First-principles data

Task: estimate the HSE result for the Fe5GaAl4 (110) surface (P4/mmm) (6.0 Å film).
Answer: total magnetic moment per atom 1.26 μ_B/atom

Q: What does HSE12s give for a (010) film of TaRu (about 10 Å thick, with Co for the outermost Ru)?
A: The total magnetic moment per atom is 0.39 μ_B/atom.

Q: What does HSE03 give for a (111) slab of CoPt3 (about 11 Å thick)?
A: The total magnetic moment per atom is 0.78 μ_B/atom.

Q: What does LDA give for RhPtNiGa (F-43m)?
A: The total magnetic moment per atom is 0.18 μ_B/atom.

Q: What does HSE give for Gd3Ag3SiGe2 (P-6)?
A: The total magnetic moment per atom is 2.35 μ_B/atom.

Q: What does optB88-vdW give for MnPt3O8 (R-3m) (remark: not the ground state)?
A: The total magnetic moment per atom is 0.25 μ_B/atom.

Task: estimate the HSE12 result for the AgNiO2 (001) surface (C2/c) (7.4 Å film).
Answer: total magnetic moment per atom 0.25 μ_B/atom

Task: estimate the LDA result for Ir2CoAl (P3m1).
Answer: total magnetic moment per atom 0.14 μ_B/atom